First-principles data

When ordered W0.25Mo0.75 in P2/m is calculated with r²SCAN, the min. optical phonon freq. at Γ (imag. as negative) is 138.7 cm⁻¹.